DFT results

crystal & space group & case & measured & method & remark & net moment [μB per atom] \\
\hline
paramontroseite VO2 & Pnma & - & - & TPSS & - & 0.3 \\
ZnIrF$_{6}$ & No. 148 & - & - & DFT (r2SCAN) & - & 0.1 \\
Mn2SnS4 & Cmmm & +2.25% shear strain between [010] and [100] & - & rev-vdW-DF2+SOC & - & 0.0 \\
1T-vanadium(IV) selenide & - & - & - & MGGAC & - & 0.4 \\
Cr$_{3}$FeAl$_{4}$ & No. 123 & - & - & vdW-DF-C09 & not the ground state & 1.1 \\
V$_{2}$Se$_{3}$Te & No. 187 & - & - & DFT (LDA) & - & 0.2 \\
WPt2Ni & I-4m2 & on the lattice of TaPt2Ni & - & N12 & - & 0.0 \\
ZrV3Ru4 & P4/mmm & - & - & PBEsol+SOC & - & 0.2 \\
Sr$_{2}$CuRuFe$_{2}$Si$_{4}$ & No. 21 & - & - & r²SCAN+rVV10 & - & 0.5 \\
MnAu$_{4}$ & No. 12 & - & MnAu4 (I4/m): saturation moment per atom 0.83 μB (macroscopic magnetization) & HISS & not the ground state & 0.0 \\
Mn$_{2}$SnSe$_{4}$ & No. 65 & fixed Mn$_{2}$SnS$_{4}$ cell & - & AM05 & - & 0.0 \\
Y2VFeO2Se4 & C2/m & - & - & AM05+U & - & 0.5 \\
MnCo$_{2}$Sn & No. 225 & ε$_{biax}$ = +3% in the (001) plane, all other strains zero & unstrained MnCo2Sn (Fm-3m): saturation moment per atom 1.27 μB & DFT (r2SCAN) & - & 1.4 \\
Co & Pm-3n & - & Co (P63/mmc): saturation moment per atom 1.72 μB (extrapolated to 0 K) & AM05 & - & 1.7 \\
VGaF$_{6}$ & No. 148 & ε$_{biax}$ = +2.25% in the (0001) plane, all other strains zero & - & DFT (r2SCAN) & - & 0.2 \\
FrOsF$_{6}$ & No. 148 & - & - & r²SCAN+rVV10 & - & 0.4 \\